- Ca2Ga3Ge in Cm: r2SCAN+D3(BJ) cell volume per atom 20.7 Å^3/atom
- Pt2Cu3Ni3 in No. 69: r2SCAN D(E) averaged from about 0.4 eV below to about 0.4 eV above EF 0.969 states/eV per atom, electron spin polarization in an energy window around EF -49.35 %, maximum zone-centre vibrational frequency of the computational cell 266.5 cm-1, max. atomic spin moment ms 0.743 μB, formation energy referenced to the Pm-3m phases of PtNi3 and PtCu3 57.31 meV/atom
- Nb2VAu in No. 40: PBEsol+DMFT largest local d moment surviving at long times in the paramagnet 0.892 μB, maximum instantaneous local moment of a d shell 2.085 μB, quasiparticle mass renormalisation 1.532
- Li2ZnBr4 in I-4: optB88-vdW Voigt–Reuss–Hill shear modulus 7.88 GPa, modulus of elasticity (Hill average) 20.68 GPa, single-crystal elastic constant C11 24.58 GPa, single-crystal elastic constant C12 16.96 GPa, single-crystal elastic constant C13 14.80 GPa, single-crystal elastic constant C33 23.35 GPa
- Sc6SiGeC2 in No. 225, +0.8% biaxial strain in the (001) plane: r2SCAN lowest optical-branch frequency at the BZ center (negative for an imaginary mode) 78.49 cm-1
- Hf2PtS6 in No. 164, +1% uniaxial strain along [11-20]: HSE06+D3 (remark: without LO-TO splitting) highest Γ-point phonon frequency 351 cm-1
- GaAl2N3 in No. 129, at 20 GPa: PBEsol cell volume per atom 8.1 Å^3/atom
- RbK2NbO4 in No. 121: SevenNet-0 (machine-learned potential) cell volume per atom 22.9 Å^3/atom
- AgHg2BSe4 in No. 82: LDA lowest optical-branch frequency at the BZ center (negative for an imaginary mode) 18.00 cm-1
- Sc2Al3Ge in No. 166: HISS theoretical band gap Eg 0.00 eV
- Ti4Ni4In2BiSb in No. 82, -1% biaxial strain in the (001) plane: r2SCAN+SOC theoretical band gap Eg 0.49 eV
- BaNiF6 in No. 166, +2% uniaxial strain along [1-100]: HSE06 theoretical band gap Eg 3.88 eV
- RhPtAl2 in Cmmm: PBEsol D(E) averaged from about 0.2 eV below to about 0.2 eV above EF 0.303 states/eV per atom, average band velocity magnitude at EF 7.583 10⁵ m/s, Voigt–Reuss–Hill shear modulus 74.11 GPa, modulus of elasticity (Hill average) 198.7 GPa, ħω_p (directional average) 6.454 eV, direction-averaged resistivity scaling figure of merit (ρ0λ) 11.02 10⁻¹⁶ Ω m²
- KVOBr3Cl in No. 1, -0.75% biaxial strain in the (001) plane: PBEsol (remark: without LO-TO splitting) highest Γ-point phonon frequency 944 cm-1
- Ba2Ga3Si in No. 187: PET-OMAD-S (machine-learned potential) (remark: without LO-TO splitting) highest Γ-point phonon frequency 316 cm-1
- ZrSnTaSe4Te2 in No. 8: PET-OMAD-S (machine-learned potential) cell volume per atom 26.5 Å^3/atom
- Sr2AlO3H in No. 107, at 3 GPa: PBEsol cell volume per atom 12.4 Å^3/atom
- HfTiPd in No. 129: PBEsol ΔHf -0.48 eV per atom
- CoV in No. 221: rev-vdW-DF2 cell volume per atom 11.9 Å^3/atom
- BaCaAuGa in R3m, on the lattice of BaCaIrGa: WC theoretical band gap Eg 0.00 eV
- ZrSnO4 in No. 119, +0.8% biaxial strain in the (001) plane: r2SCAN lowest optical-branch frequency at the BZ center (negative for an imaginary mode) 145.6 cm-1, average κL at 300 K 20.18 W/m-K, κL (⊥ c, 300 K) 23.92 W/m-K, lattice thermal conductivity κL along c at 300 K 12.71 W/m-K, κl,avg (300 K, no isotope scattering) 20.56 W/m-K
- BaAuSn in No. 187: r2SCAN (remark: doubtful: it relaxed to a cell whose proportions differ from the given one's by over 8%) D(E) averaged from about 0.2 eV below to about 0.2 eV above EF 0.641 states/eV per atom, average band velocity magnitude at EF 4.570 10⁵ m/s
- LiTa3O8 in No. 8: r2SCAN (remark: doubtful) hole effective mass (harmonic mean over directions) 3.937 m_0
- Cu2CoBr4 in No. 121: HSE06 max. atomic spin moment ms 2.651 μB
- SrRuCuSi2 in No. 119: PBEsol ρ0λ along c 19.44 10⁻¹⁶ Ω m²
- Mg5CdTe6 in No. 157: PBEsol cell volume per atom 33.5 Å^3/atom
- PtSi2 in No. 225: LDA cell volume per atom 15.6 Å^3/atom
- Zr8FeNi3 in No. 89: EAM (force field) compression modulus 124 GPa
- FrAu2CuS2 in C2/m: PBEsol low-frequency dielectric constant 8.4
- Ca2AlTaO6 in No. 225: GAM (remark: without LO-TO splitting) highest Γ-point phonon frequency 870 cm-1
- Ba2HfZrO6 in P4/mmm, -2.4% biaxial strain in the (001) plane: PET-OMat-S (machine-learned potential) ΔE vs. the undeformed cell 19.53 meV/atom, average in-plane normal stress (+ tensile, − compressive) -9.154 GPa
- Cu3Sn in No. 194, +3% biaxial strain in the (11-20) plane: r2SCAN lowest optical-branch frequency at the BZ center (negative for an imaginary mode) 86.51 cm-1